Simulation summary

| compound | symmetry | system | method | remark | result |
|---|---|---|---|---|---|
| Ti₂Ir₉Ni | No. 123 | neutral H at an interstitial site, 48-atom simulation cell | DFT-HSE06 | - | density of states within about 0.4 eV of the Fermi level 0.613 states/eV per atom |
| Hf2ZrNi | Pnma | (001) surface, 8.6 Å film | DFT-PBEsol | - | density of states within about 0.2 eV of the Fermi level 1.115 states/eV per atom |
| HgPb4Se4Te | I4mm | - | DFT-r2SCAN | - | volume 29.8 Å³ per atom |
| CoCuSn₂ | No. 187 | - | DFT-PBEsol | - | lowest optical phonon at the zone centre (negative if imaginary) 81.39 cm⁻¹ |
| CaPb₂Te₃ | No. 71 | - | DFT-PBEsol | - | lowest optical phonon at the zone centre (negative if imaginary) 37.71 cm⁻¹ |
| Ir2Ni8Zn | C2/m | - | r2SCAN+rVV10 | - | density of states within about 0.4 eV of the Fermi level 1.437 states/eV per atom |
| K₂TlPO₄ | No. 121 | - | SevenNet-l3i5 (machine-learned potential) | - | highest zone-centre vibration of the computed cell 923.7 cm⁻¹ |
| Sn₃Ge₃Si | No. 1 | neutral missing Ge atom (site 1 of 6), 42-atom supercell, elemental reference states | PET-MAD-S 1.6 (machine-learned potential) | - | formation energy 2.23 eV |
| HfSn₃S₅Se₃ | No. 8 | I on the Se site (site 2 of 3), 1/6 substitution | PET-OMat-S (machine-learned potential) | - | substitution energy -0.07 eV |
| Y₃CoTe(010) surface | No. 11 | 9.7 Å thick | DFT-r2SCAN | doubtful: it includes the strain energy of another functional's geometry | surface energy 1.14 J/m² |
| Ba₂CuO₃ | No. 71 | Ta on the Cu site, 1/5 substitution | DFT-PBEsol | - | substitution energy -3.60 eV |
| ordered TiTa₀.₅Nb₁.₅(001) surface | No. 2 | 13.8 Å thick | vdW-DF-cx | doubtful: it includes the strain energy of another functional's geometry | surface energy 2.55 J/m² |